Calculated properties

At the DFT (PBE) level, a (10-10)-oriented surface of hexagonal nickel selenide (9.4 Å film) shows a density of states N(E) averaged over approximately E_F ± 0.2 eV of 0.607 states/eV per atom.

At the WC level, a (0001) surface slab of Ag2In3 (about 12 Å thick) (remark: doubtful) shows a density of states N(E) averaged over approximately E_F ± 0.2 eV of 0.508 states/eV per atom.

At the DFT (PBE) level, a (001)-oriented surface of B31 nickel monosilicide (5.6 Å film) shows a density of states N(E) averaged over approximately E_F ± 0.2 eV of 0.614 states/eV per atom.

According to LDA (VWN), an atomically thin sheet of 1T-titanium diselenide [P-3m1] (4 layers) has a density of states N(E) averaged over approximately E_F ± 0.2 eV of 0.322 states/eV per atom.

According to PBE+D3(BJ), a sheet of TiMoS4 [Cm] (1 layer) has a density of states N(E) averaged over approximately E_F ± 0.2 eV of 0.547 states/eV per atom.

According to r2SCAN meta-GGA, a (110)-oriented surface of CoPd2Ni [Pmm2] (8.5 Å film) has a density of states N(E) averaged over approximately E_F ± 0.2 eV of 0.929 states/eV per atom, a spin polarization around the Fermi energy of -70.25 % and a maximum spin magnetic moment on a single atom of 2.223 μB.

According to DFT (PBEsol), a (11-20)-oriented surface of NbP (niobium phosphide) [P-6m2] (6.6 Å film) has a density of states N(E) averaged over approximately E_F ± 0.2 eV of 0.650 states/eV per atom.

At the DFT (PBE) level, a (111)-oriented surface of Fe3Si (triiron silicide) [Pm-3m] (8.3 Å film) shows a density of states N(E) averaged over approximately E_F ± 0.2 eV of 0.667 states/eV per atom, a spin polarization around the Fermi energy of -46.88 % and a maximum spin magnetic moment on a single atom of 2.278 μB.

According to optB88-vdW, a (11-20)-oriented surface of α-hafnium (4.8 Å film) has a density of states N(E) averaged over approximately E_F ± 0.2 eV of 1.187 states/eV per atom.

According to WC, a (010)-oriented surface of Ti2SiGe [C2/m] (9.1 Å film) has a density of states N(E) averaged over approximately E_F ± 0.2 eV of 0.902 states/eV per atom.

At the r2SCAN meta-GGA level, a (100)-oriented surface of PtNiGeSi [P21] (14.6 Å film) shows a density of states N(E) averaged over approximately E_F ± 0.2 eV of 0.425 states/eV per atom.

According to r2SCAN meta-GGA, a (110)-oriented surface of Ru2CoPtAl4 [P4/mmm] (4.2 Å film) has a density of states N(E) averaged over approximately E_F ± 0.2 eV of 0.631 states/eV per atom, a spin polarization around the Fermi energy of 6.14 % and a maximum spin magnetic moment on a single atom of 1.500 μB.

At the DFT (PBE) level, a (001)-oriented surface of Co2Cu [P2/m] (12.3 Å film) shows a density of states N(E) averaged over approximately E_F ± 0.2 eV of 1.049 states/eV per atom, a spin polarization around the Fermi energy of -68.25 % and a maximum spin magnetic moment on a single atom of 1.772 μB.

At the r2SCAN meta-GGA level, a (010)-oriented surface of TiAl (titanium aluminide) [C2/m] (7.3 Å film) shows a density of states N(E) averaged over approximately E_F ± 0.2 eV of 0.837 states/eV per atom.

According to RPBE, VNbS4 [Cmmm] has a density of states N(E) averaged over approximately E_F ± 0.2 eV of 0.658 states/eV per atom.

According to r2SCAN meta-GGA, PtPdGeSi [Pmn21] has a density of states N(E) averaged over approximately E_F ± 0.2 eV of 0.233 states/eV per atom.

As measured, Mn0.50Zn0.50 (alloy, β1, CsCl type, Pm-3m) has an ordered moment of 3.4 μB (for Mn, canted, total Mn moment, neutron diffraction). According to WC, MnZn [Pm-3m] (remark: not the ground state) has a density of states N(E) averaged over approximately E_F ± 0.2 eV of 0.543 states/eV per atom, a Fermi velocity averaged over the Fermi surface of 3.029 10⁵ m/s, a spin polarization around the Fermi energy of -26.80 % and a maximum spin magnetic moment on a single atom of 2.864 μB.

According to DFT (PBE), a (001)-oriented surface of NbIrGe [Pnma] (14.9 Å film) has a density of states N(E) averaged over approximately E_F ± 0.2 eV of 0.627 states/eV per atom.

According to DFT (PBEsol), a (0001)-oriented surface of Co3Ga [P63/mmc] (8.1 Å film) has a density of states N(E) averaged over approximately E_F ± 0.2 eV of 1.256 states/eV per atom, a spin polarization around the Fermi energy of -72.08 % and a maximum spin magnetic moment on a single atom of 1.545 μB.

At the DFT (PBE) level, a (001)-oriented surface of AgAs2 [Pnnm] (4.5 Å film) shows a density of states N(E) averaged over approximately E_F ± 0.2 eV of 0.557 states/eV per atom.

According to DFT (PBEsol), a (111)-oriented surface of L12 Au3Ni (9.2 Å film) (remark: doubtful) has a density of states N(E) averaged over approximately E_F ± 0.2 eV of 0.771 states/eV per atom.

According to revPBE+D3(BJ), a (10-10)-oriented surface of In (indium) [P63/mmc] (11.6 Å film) has a density of states N(E) averaged over approximately E_F ± 0.2 eV of 0.470 states/eV per atom.

According to optB86b-vdW, a (001)-oriented surface of pyrite-type silicon diphosphide [Pa-3] (5.7 Å film) has a density of states N(E) averaged over approximately E_F ± 0.2 eV of 0.104 states/eV per atom.

At the PW91 level, Zr2Ti2NbN5 [C2/m] shows a density of states N(E) averaged over approximately E_F ± 0.2 eV of 0.398 states/eV per atom.